Calculated properties

At the r2SCAN level, Sr₂Zr₃O₈ (C2/m) shows an electron effective mass m* of 1.29 m_e.
According to LAK, BaHSI (P63mc) has an atomic volume of 35 A^3/atom.
According to HSE12s+SOC, MoNi₅Si₆ (P4mm) has a calculated bandgap of 0.0 eV.
At the PBEsol level, chromium trihydride (Pm3̄m) shows a bulk modulus B of 161 GPa.
At the PBEsol level, HfAg (P4/nmm) shows an atomic volume of 19 A^3/atom.
According to PET-OMat-S (machine-learned potential), Nb11Ta (Cmmm) has a wavenumber of the lowest-lying optical phonon at the Brillouin zone centre (negative if imaginary) of 87.30 cm⁻¹.
At the PBEsol level, Au₃Sn (Pmmn) shows an E_f of -0.1 eV/atom.
At the HSE06 level, GdPtPO (P4/nmm) shows a mean density of states in a window of roughly ±0.2 eV centred on EF of 0.248 states/eV per atom, a spin polarisation near the Fermi level of -3.11 % and a highest spin moment of any atom of 6.850 μ_B.
At the HSE06 level, triuranium octoxide (Cmmm) shows a highest spin moment of any atom of 0.844 μ_B.
At the r2SCAN level, SrMgNiPdSi₂ (Cm) shows an atomic volume of 19 A^3/atom.
At the r2SCAN level, RuPtNi₃Al₅ (P4mm) shows an atomic volume of 13 A^3/atom.
According to r2SCAN+D3(BJ), Cu₂SnGeO₆ (Pmm2) ((001) in-plane biaxial strain of -0.5%) has a unit cell dimension a of 3.061 angstrom, a unit-cell edge length b of 7.739 angstrom, a lattice parameter c of 4.979 angstrom, a density ρ of 5.833 g cm⁻³, an average nearest-neighbor distance of 1.880 angstrom and a distance from tin to the closest atom in its first coordination shell of 1.954 angstrom.
At the HISS level, Cu₂MnHfS₄ (Fmm2) shows a highest spin moment of any atom of 4.513 μ_B.
At the optB88-vdW level, ScHI₂ (R3m) ([11̄00]–[0001] shear strain: +4.5%) (remark: doubtful) shows an electron effective mass m* of 1.11 m_e.
According to SevenNet-l3i5 (machine-learned potential), In₅GaN₃Sb₃ (Pmm2) has a wavenumber of the lowest-lying optical phonon at the Brillouin zone centre (negative if imaginary) of 17.78 cm⁻¹.
At the PET-OMAD-S (machine-learned potential) level, Ta7Ag6 (R-3m) shows an E_f of 0.4 eV/atom.